First-principles data

Calculations on BaB2PbO6 [R-3] with SevenNet-0 (machine-learned potential) yield a lowest zone-center optical phonon frequency (negative if imaginary) of 77.96 cm^-1.
Calculations on tetragonal ordered ReAl0.5Ga0.5Si [I-4m2, tetragonal] with PET-OMAD-S (machine-learned potential) yield a transverse acoustic velocity v_T in polycrystalline form of 3.670 km s⁻¹ and a θ_D from elastic constants of 507.3 K.
Calculations on tetragonal ordered MgHf0.5Zr0.5RhGa [P-4m2, tetragonal] (P-4m2 order with 67% unlike pairs) with HSE06 yield a calculated bandgap energy of 0.00 eV.
Calculations on trigonal Mo3Pt2NiSi3 [P3m1, trigonal] with PET-OMat-S (machine-learned potential) (remark: without LO-TO splitting) yield an ω_max(Γ) of 331 cm^-1.
Calculations on Li2NiO2 [P-3m1] (spins 120° spiral) with HSE06 yield a magnetic moment of 0.00 μ_B/atom.
With r2SCAN+D3(BJ), we obtain for Ta2Se [P4/nmm] (-2% biaxial strain in the (001) plane) (remark: doubtful) an E(ε) − E(0) of 17.30 meV atom⁻¹.
Calculations on tetragonal Ba4Sn [I4/m, tetragonal] with PET-OMAD-S (machine-learned potential) (remark: doubtful: it relaxed to a cell whose proportions differ from the given one's by over 8%) yield a C44 of 9.70 GPa, a Poisson's ratio (Hill) of 0.230, a polycrystalline longitudinal sound velocity of 2.079 km s⁻¹, a transverse acoustic velocity v_T in polycrystalline form of 1.231 km s⁻¹ and a θ_D from elastic constants of 109.5 K.
With r2SCAN+rVV10, we obtain for monoclinic VSn2TaTe7Se [Pm, monoclinic] (at 8 GPa) a reflectivity at 589 nm of 49.31 %, a RI at 589 nm of 3.122, an extinction coefficient at 589 nm of 2.765, a RI at 193 nm of 1.512 and an extinction coefficient at 193 nm of 2.227.